DFT results

| Formula | Case | Functional | Result |
|---|---|---|---|
| the first intermediate in the aqueous cleavage of the Si-N bond of Si(SiH3)2(NH2)-NHSiH3 (a cluster model of silicon-rich nitride) by OH⁻ | 3 further explicit waters, etchant at 1 mol/L, associative path; at this point: adduct | ωB97M-V/SMD//B3LYP-D4 | Wiberg bond order between the central Si and the leaving N 0.71; intrinsic atomic orbital partial charge on the central silicon atom 1.13 e; intrinsic atomic orbital (IAO) charge of the departing nitrogen -1.14 e; WBI(Si–O, new bond) 0.46 |
| transition state 3 of Si-N scission in the silicon nitride model cluster Si(NH<sub>2</sub>)<sub>2</sub>(OH)-NHSiH<sub>3</sub> by F⁻ in water | 2 further explicit waters, etchant at 1 mol/L, associative path; at this point: Si-N breaks and H transfer | ωB97M-V/SMD//B3LYP-D4 | Wiberg bond order between the central Si and the leaving N 0.21; intrinsic atomic orbital partial charge on the central silicon atom 1.82 e; intrinsic atomic orbital (IAO) charge of the departing nitrogen -0.97 e |
| intermediate 3 for the H<sub>3</sub>PO<sub>4</sub>-mediated scission of the Si–N bond in SiF<sub>3</sub>–NHSiH<sub>3</sub> (model cluster for SiNₓ) in water | 1 further explicit water, etchant at 1 mol/L, associative path; at this point: adduct | ωB97M-V/SMD//B3LYP-D4 | Wiberg bond order between the central Si and the leaving N 0.45; intrinsic atomic orbital partial charge on the central silicon atom 1.95 e; intrinsic atomic orbital (IAO) charge of the departing nitrogen -0.94 e |
| first transition structure in the reaction where H<sub>3</sub>PO<sub>4</sub> cleaves the Si–N bond of SiF<sub>3</sub>–NHSi(NH<sub>2</sub>)<sub>3</sub> (a molecular model of silicon nitride) in water | 3 further explicit waters, etchant at 1 mol/L, associative path; at this point: Si-O forms | ωB97M-V/SMD//B3LYP-D4 | Wiberg bond order between the central Si and the leaving N 0.78; intrinsic atomic orbital partial charge on the central silicon atom 2.02 e; intrinsic atomic orbital (IAO) charge of the departing nitrogen -1.20 e; Wiberg bond order of the Si–O bond being formed 0.23 |
| fourth transition state in the aqueous cleavage of the Si-N bond of SiF3-N(SiH3)2 (a cluster model of silicon nitride) by F⁻ | 1 further explicit water, etchant at 1 mol/L, associative path; at this point: Si-N breaks | ωB97M-V/SMD//B3LYP-D4 | Wiberg bond order between the central Si and the leaving N 0.15; intrinsic atomic orbital partial charge on the central silicon atom 2.00 e; intrinsic atomic orbital (IAO) charge of the departing nitrogen -1.14 e |
| fourth transition state in the aqueous cleavage of the Si-N bond of Si(NH2)(OH)2-N(SiH3)2 (a cluster model of silicon nitride) by two HF | 3 further explicit waters, etchant at 1 mol/L, its parts already together, associative path; at this point: 3 H transfers | ωB97M-V/SMD//B3LYP-D4 | Wiberg bond order between the central Si and the leaving N 0.53; intrinsic atomic orbital partial charge on the central silicon atom 1.84 e; intrinsic atomic orbital (IAO) charge of the departing nitrogen -1.26 e |
| intermediate in the aqueous cleavage of the Si-N bond of Si(OPO(OH)2)(OH)2-NHSiH3 (a cluster model of nitride in phosphoric acid) by F⁻ with NH4⁺ | 3 further explicit waters, etchant at 1 mol/L, its parts already together, associative path; at this point: adduct | ωB97M-V/SMD//B3LYP-D4 | Wiberg bond order between the central Si and the leaving N 0.42; intrinsic atomic orbital partial charge on the central silicon atom 1.90 e; intrinsic atomic orbital (IAO) charge of the departing nitrogen -0.95 e; WBI(Si–F, new bond) 0.52 |
| SiF<sub>3</sub>-NHBH<sub>2</sub> in an aqueous medium | reactant, before attack at the bond written as a dash | ωB97M-V/SMD//B3LYP-D4 | Wiberg bond order between the central Si and the leaving N 0.76; intrinsic atomic orbital partial charge on the central silicon atom 2.12 e; intrinsic atomic orbital (IAO) charge of the departing nitrogen -1.01 e; orbital energy of the HOMO -11.646 eV; lowest virtual orbital energy ε<sub>L</sub> (possibly a diffuse state) 0.733 eV |
| second intermediate in the aqueous cleavage of the Si-N bond of SiF<sub>3</sub>-NHBH<sub>2</sub> (a cluster model of SiBN) by water | 3 further explicit waters, in pure water, associative path; at this point: adduct | ωB97M-V/SMD//B3LYP-D4 | Wiberg bond order between the central Si and the leaving N 0.33; intrinsic atomic orbital partial charge on the central silicon atom 2.03 e; intrinsic atomic orbital (IAO) charge of the departing nitrogen -0.83 e; WBI(Si–O, new bond) 0.77 |
| 2nd TS for Si-N cleavage with OH⁻(aq) as the etching species and the SiF<sub>3</sub>-N(CH<sub>3</sub>)SiH<sub>3</sub> cluster standing in for SiCN | 3 further explicit waters, etchant at 1 mol/L, associative path; at this point: H transfer | ωB97M-V/SMD//B3LYP-D4 | Wiberg bond order between the central Si and the leaving N 0.51; intrinsic atomic orbital partial charge on the central silicon atom 1.97 e; intrinsic atomic orbital (IAO) charge of the departing nitrogen -0.90 e |
| TS2 of aqueous HF/H<sub>3</sub>PO<sub>4</sub> etching of the Si-N bond in Si(NHSiH<sub>3</sub>)(OH)<sub>2</sub>-NHSiH<sub>3</sub>, a silicon nitride cluster | 3 further explicit waters, etchant at 1 mol/L, its parts already together, associative path; at this point: Si-N breaks | ωB97M-V/SMD//B3LYP-D4 | Wiberg bond order between the central Si and the leaving N 0.12; intrinsic atomic orbital partial charge on the central silicon atom 1.91 e; intrinsic atomic orbital (IAO) charge of the departing nitrogen -1.00 e |
| the second intermediate in the aqueous cleavage of the Si-N bond of Si(NH2)F2-N(SiH3)2 (a cluster model of silicon nitride) by H2PO4⁻ | 3 further explicit waters, etchant at 1 mol/L, associative path; at this point: adduct | ωB97M-V/SMD//B3LYP-D4 | Wiberg bond order between the central Si and the leaving N 0.77; intrinsic atomic orbital partial charge on the central silicon atom 1.90 e; intrinsic atomic orbital (IAO) charge of the departing nitrogen -1.31 e; WBI(Si–O, new bond) 0.68 |
| first transition state in the aqueous cleavage of the Si-N bond of Si(CH3)3-NHSiH3 (a cluster model of SiCN) by two HF | 3 further explicit waters, etchant at 1 mol/L, its parts already together, associative path; at this point: Si-F forms and H transfer | ωB97M-V/SMD//B3LYP-D4 | Wiberg bond order between the central Si and the leaving N 0.48; intrinsic atomic orbital partial charge on the central silicon atom 1.49 e; intrinsic atomic orbital (IAO) charge of the departing nitrogen -0.94 e; Wiberg bond order of the Si–F bond being formed 0.18 |
| TS1 of aqueous Si-N bond scission by acid hydrolysis with H<sub>3</sub>O⁺ in the SiN cluster model Si(NH<sub>2</sub>)<sub>3</sub>-NH<sub>2</sub> | 6 further explicit waters, etchant at 1 mol/L, associative path; at this point: Si-O forms | ωB97M-V/SMD//B3LYP-D4 | Wiberg bond order between the central Si and the leaving N 0.58; intrinsic atomic orbital partial charge on the central silicon atom 1.75 e; intrinsic atomic orbital (IAO) charge of the departing nitrogen -0.79 e; Wiberg bond order of the Si–O bond being formed 0.13 |
| second intermediate that forms as the HF<sub>2</sub>⁻ ion splits the Si–N bond of an aqueous Si(NH<sub>2</sub>)<sub>2</sub>(OH)-NHSiH<sub>3</sub> cluster used to model Si3N4 | 6 further explicit waters, etchant at 1 mol/L, associative path; at this point: adduct | ωB97M-V/SMD//B3LYP-D4 | Wiberg bond order between the central Si and the leaving N 0.51; intrinsic atomic orbital partial charge on the central silicon atom 1.78 e; intrinsic atomic orbital (IAO) charge of the departing nitrogen -0.97 e; WBI(Si–F, new bond) 0.49 |
| the first intermediate in the aqueous cleavage of the Si-N bond of SiF3-NHSiH3 (a cluster model of silicon nitride) by water | 6 further explicit waters, in pure water, associative path; at this point: adduct | ωB97M-V/SMD//B3LYP-D4 | Wiberg bond order between the central Si and the leaving N 0.72; intrinsic atomic orbital partial charge on the central silicon atom 1.96 e; intrinsic atomic orbital (IAO) charge of the departing nitrogen -1.18 e; WBI(Si–O, new bond) 0.68 |
| fifth intermediate in the aqueous cleavage of the Si-N bond of Si(NH2)F2-N(SiH3)2 (a cluster model of silicon nitride) by HO2⁻ (keeping its O-O bond) | 3 further explicit waters, etchant at 1 mol/L, associative path; at this point: adduct | ωB97M-V/SMD//B3LYP-D4 | Wiberg bond order between the central Si and the leaving N 0.39; intrinsic atomic orbital partial charge on the central silicon atom 1.85 e; intrinsic atomic orbital (IAO) charge of the departing nitrogen -1.09 e |
| second transition state in the aqueous cleavage of the Si-N bond of Si(NHSiH3)F2-NHSiH3 (a cluster model of silicon nitride) by two HF | 3 further explicit waters, etchant at 1 mol/L, its parts already together, associative path; at this point: H transfer | ωB97M-V/SMD//B3LYP-D4 | Wiberg bond order between the central Si and the leaving N 0.63; intrinsic atomic orbital partial charge on the central silicon atom 1.91 e; intrinsic atomic orbital (IAO) charge of the departing nitrogen -1.09 e |
| first intermediate in the aqueous cleavage of the Si-N bond of Si(CH3)(NH2)2-NHSiH3 (a cluster model of SiCN) by HF with HCl | 3 further explicit waters, etchant at 1 mol/L, its parts already together, associative path; at this point: adduct | ωB97M-V/SMD//B3LYP-D4 | Wiberg bond order between the central Si and the leaving N 0.83; intrinsic atomic orbital partial charge on the central silicon atom 1.73 e; intrinsic atomic orbital (IAO) charge of the departing nitrogen -1.16 e; WBI(Si–F, new bond) 0.47 |
| first transition state in the aqueous cleavage of the Si-N bond of Si(NHSiH3)F2-NHSiH3 (a cluster model of silicon nitride) by HO2⁻ (keeping its O-O bond) | 3 further explicit waters, etchant at 1 mol/L, associative path; at this point: Si-O forms | ωB97M-V/SMD//B3LYP-D4 | Wiberg bond order between the central Si and the leaving N 0.82; intrinsic atomic orbital partial charge on the central silicon atom 1.93 e; intrinsic atomic orbital (IAO) charge of the departing nitrogen -1.20 e; Wiberg bond order of the Si–O bond being formed 0.08 |
| intermediate 3 for the H<sub>3</sub>PO<sub>4</sub>-mediated scission of the Si–N bond in Si(NHSiH<sub>3</sub>)(NH<sub>2</sub>)<sub>2</sub>–NH<sub>2</sub> (model cluster for SiNₓ) in water | 3 further explicit waters, etchant at 1 mol/L, associative path; at this point: adduct | ωB97M-V/SMD//B3LYP-D4 | Wiberg bond order between the central Si and the leaving N 0.73; intrinsic atomic orbital (IAO) charge of the departing nitrogen -0.99 e; WBI(Si–O, new bond) 0.71 |
| intermediate II of the aqueous-phase hydrolysis of Si–N in Si(NH<sub>2</sub>)<sub>3</sub>–NH<sub>2</sub> (silicon nitride cluster) | 4 further explicit waters, in pure water, associative path; at this point: adduct | ωB97M-V/SMD//B3LYP-D4 | Wiberg bond order between the central Si and the leaving N 0.37; intrinsic atomic orbital partial charge on the central silicon atom 1.73 e; intrinsic atomic orbital (IAO) charge of the departing nitrogen -0.77 e; WBI(Si–O, new bond) 0.58 |
| intermediate 1 on the pathway for Si-N bond scission in Si(NH<sub>2</sub>)(OH)<sub>2</sub>-NHSiH<sub>3</sub> (Si₃N₄ cluster model) by H<sub>3</sub>PO<sub>4</sub> plus H<sub>3</sub>O⁺ in water | 3 further explicit waters, etchant at 1 mol/L, its parts already together, associative path; at this point: adduct | ωB97M-V/SMD//B3LYP-D4 | Wiberg bond order between the central Si and the leaving N 0.79; intrinsic atomic orbital partial charge on the central silicon atom 1.81 e; intrinsic atomic orbital (IAO) charge of the departing nitrogen -1.18 e |
| the second transition state in the aqueous cleavage of the Si-N bond of SiF3-NHSiH3 (a cluster model of silicon nitride) by F⁻ | 6 further explicit waters, etchant at 1 mol/L, associative path; at this point: Si-O forms | ωB97M-V/SMD//B3LYP-D4 | Wiberg bond order between the central Si and the leaving N 0.72; intrinsic atomic orbital partial charge on the central silicon atom 1.96 e; intrinsic atomic orbital (IAO) charge of the departing nitrogen -1.19 e; Wiberg bond order of the Si–O bond being formed 0.13 |
| third transition state for Si–N bond cleavage by aqueous HF in the silicon nitride cluster model Si(NH<sub>2</sub>)<sub>2</sub>(OH)-NHSiH<sub>3</sub> | 2 further explicit waters, etchant at 1 mol/L, associative path; at this point: H transfer | ωB97M-V/SMD//B3LYP-D4 | Wiberg bond order between the central Si and the leaving N 0.77; intrinsic atomic orbital partial charge on the central silicon atom 1.79 e; intrinsic atomic orbital (IAO) charge of the departing nitrogen -1.18 e |
| the second intermediate in the aqueous cleavage of the Si-N bond of Si(OSiH3)2(NH2)-NHSiH3 (a cluster model of silicon oxynitride) by H2F3⁻ | 3 further explicit waters, etchant at 1 mol/L, associative path; at this point: adduct | ωB97M-V/SMD//B3LYP-D4 | Wiberg bond order between the central Si and the leaving N 0.58; intrinsic atomic orbital partial charge on the central silicon atom 1.87 e; intrinsic atomic orbital (IAO) charge of the departing nitrogen -1.00 e; WBI(Si–F, new bond) 0.48 |